Task: estimate the TPSS result for Au3In2 in P-3m1, no. 164 (remark: doubtful: it includes the strain energy of another functional's geometry).
Answer: ΔEf -0.13 eV/atom

Q: What does rMS-RPBEl give for Al5FeHf in P4/mmm, no. 123 ((110)-plane biaxial strain: -3.6%, cell clamped out of plane)?
A: The total energy per atom referenced to zero strain is 40.74 meV/atom and the half-trace of the in-plane stress tensor (compression negative) is -12.14 GPa.

Task: estimate the r2SCAN result for C6La3Ni2 in I4/mmm, no. 139.
Answer: ΔEf 0.68 eV/atom

Q: What does HSE06 give for Cu2P2Sn in P-3m1, no. 164?
A: The DOS within ~0.2 eV of EF is 0.308 states/eV per atom.

Q: What does HSE06 give for 9R-BaO3Si (+0.75% equibiaxial strain in (0001))?
A: The calculated Eg (direct) is 5.468 eV, the orientationally averaged effective hole mass (harmonic average) is 1.811 m0, the total energy per atom referenced to zero strain is 1.293 meV/atom and the half-trace of the in-plane stress tensor (compression negative) is 2.640 GPa.

Task: estimate the PBEsol result for AgCd2InS4 in I-42m, no. 121.
Answer: bulk modulus 62 GPa

Task: estimate the PBEsol result for PbCO3 in Pmmn (on the lattice of BaCO3) (remark: doubtful).
Answer: orientationally averaged effective hole mass (harmonic average) 2.672 m0

Task: estimate the PBEsol result for Cd3SSe5Sn3 in P3m1, no. 156.
Answer: calculated electronic band gap 0.40 eV

Task: estimate the r2SCAN result for Mo2NbS4 in C2/m, no. 12.
Answer: DOS within ~0.2 eV of EF 0.360 states/eV per atom

Task: estimate the r2SCAN+D3(BJ)-ATM result for C8H10Se4 in P21, no. 4.
Answer: calculated electronic band gap 1.60 eV

Q: What does SevenNet-l3i5 (machine-learned potential) give for Ba6IrO in P-31m, no. 162?
A: The lowest zone-centre optic mode frequency (negative when imaginary) is 10.20 cm-1.

Task: estimate the PBEsol result for Li2RaSe4Ti in I-42m, no. 121.
Answer: atomic volume 26.2 Å³ per atom

Task: estimate the PET-OMat-S (machine-learned potential) result for Ag3Co3W2 in Amm2, no. 38 (remark: without LO-TO splitting).
Answer: ω_max(Γ) 254 cm-1

Task: estimate the PBEsol result for CrIr3 in Pm-3m (+1.5% uniaxial strain along [111]).
Answer: atomic volume 13.6 Å³ per atom

Task: estimate the r2SCAN result for V4PbC2As in P-6m2.
Answer: ΔEf -0.46 eV/atom

Q: What does HLE17 give for AsB3N2 in R32, no. 155?
A: The calculated electronic band gap is 1.62 eV.